{"compound": "trigonal Ga4TeSe2S", "space_group": "P3m1", "method": "SevenNet-l3i5+D3(BJ) (machine-learned potential)", "energy of formation [eV/atom]": -0.51}
{"compound": "orthorhombic ScNbSi2", "space_group": "Pmn21", "method": "DFT (PBE)", "energy of formation [eV/atom]": -0.74}
{"compound": "orthorhombic TiNbGe2Si2", "space_group": "F222", "method": "PW91", "energy of formation [eV/atom]": -0.42}
{"compound": "trigonal PtReS3Se", "space_group": "P3m1", "method": "PBE+D3(BJ)", "energy of formation [eV/atom]": -0.12}
{"compound": "monoclinic NiPS4", "space_group": "C2/m", "method": "DFT (LDA)", "remark": "doubtful: it includes the strain energy of another functional's geometry", "energy of formation [eV/atom]": -0.30}
{"compound": "HgCd4S3Se2", "space_group": "R3m", "method": "DFT (r2SCAN)", "remark": "doubtful: it includes the strain energy of another functional's geometry", "energy of formation [eV/atom]": -0.66}
{"compound": "In2AsSb", "space_group": "P-4m2", "method": "DFT (r2SCAN)", "energy of formation [eV/atom]": -0.30}
{"compound": "monoclinic Sn6SSe2Te3", "space_group": "C2/m", "method": "rev-vdW-DF2", "remark": "doubtful: it includes the strain energy of another functional's geometry", "energy of formation [eV/atom]": -0.36}
{"compound": "monoclinic Ca3PtCrO6", "space_group": "C2/c", "method": "PBE+U", "energy of formation [eV/atom]": -2.47}
{"compound": "orthorhombic SnPbSe2", "space_group": "Pmn21", "method": "DFT (LDA)", "remark": "doubtful: it includes the strain energy of another functional's geometry", "energy of formation [eV/atom]": -0.43}
{"compound": "trigonal K3ClI2", "space_group": "P-3m1", "method": "DFT (r2SCAN)", "energy of formation [eV/atom]": -1.95}
{"compound": "monoclinic SiGe5P8", "space_group": "Pm", "method": "DFT (r2SCAN)", "energy of formation [eV/atom]": 0.21}
{"compound": "hexagonal AuNiIn", "space_group": "P63/mmc", "method": "DFT (PBEsol)", "energy of formation [eV/atom]": -0.11}
{"compound": "cubic Laves phase HfV2", "method": "SevenNet-l3i5 (machine-learned potential)", "energy of formation [eV/atom]": 0.03}
{"compound": "AuHF2", "space_group": "P4/mmm", "method": "DFT (PBE)", "energy of formation [eV/atom]": -0.54}
{"compound": "orthorhombic BaCa2MnAs3", "space_group": "Pnma", "method": "DFT (PBE)", "energy of formation [eV/atom]": -0.89}
{"compound": "monoclinic Mg5ZnSe6", "space_group": "C2/m", "method": "DFT (LDA)", "energy of formation [eV/atom]": -1.07}
{"compound": "tetragonal PbIBr", "space_group": "P4/nmm", "method": "PET-OMat-S (machine-learned potential)", "energy of formation [eV/atom]": -0.85}
{"compound": "Cs3BiSbCl9", "space_group": "P3m1", "method": "DFT (PBEsol)", "remark": "doubtful: it includes the strain energy of another functional's geometry", "energy of formation [eV/atom]": -1.52}
{"compound": "hexagonal GeS", "space_group": "P63mc", "method": "DFT (r2SCAN)", "energy of formation [eV/atom]": -0.03, "measured": "GeS (orthorhombic, Pnma): formation enthalpy -0.358 eV/atom"}
{"compound": "KLiNb2O6", "space_group": "R3", "method": "DFT (PBEsol)", "energy of formation [eV/atom]": -2.57}
{"compound": "orthorhombic Ni2Si", "method": "DFT (PBE)", "remark": "doubtful: it includes the strain energy of another functional's geometry", "energy of formation [eV/atom]": -0.53, "measured": "formation enthalpy -139 kJ/mol"}
{"compound": "TaNbC2", "space_group": "Fd-3m", "method": "DFT (PBE)", "energy of formation [eV/atom]": -0.64}
{"compound": "rhombohedral B4Ge", "space_group": "R-3m", "method": "vdW-DF2", "energy of formation [eV/atom]": 0.35}
{"compound": "HfZrO4", "space_group": "I41/a", "method": "DFT (PBE)", "remark": "doubtful: it includes the strain energy of another functional's geometry", "energy of formation [eV/atom]": -3.48}
{"compound": "tetragonal CaFe2F8", "space_group": "I422", "method": "PBE+U", "energy of formation [eV/atom]": -2.92}
{"compound": "monoclinic MoW2GeSi5", "space_group": "Cm", "method": "DFT (PBE)", "energy of formation [eV/atom]": -0.28}
{"compound": "tetragonal NaKMnF4", "space_group": "I4mm", "method": "vdW-DF", "remark": "doubtful: it includes the strain energy of another functional's geometry", "energy of formation [eV/atom]": -2.88}
{"compound": "rhombohedral CaTi4S8", "space_group": "R-3m", "method": "MACE-MPA-0 (machine-learned potential)", "energy of formation [eV/atom]": -1.49}
{"compound": "GeBi2Se2Te2", "system": "2D sheet", "method": "PET-OMAD-S (machine-learned potential)", "remark": "doubtful: it includes the strain energy of another functional's geometry", "energy of formation [eV/atom]": -0.22}
{"compound": "hexagonal Au3Sn", "space_group": "P-6m2", "method": "DFT (LDA)", "energy of formation [eV/atom]": 0.09}
{"compound": "Rb3PBr6", "space_group": "Fm-3m", "method": "vdW-DF-cx", "energy of formation [eV/atom]": -1.60}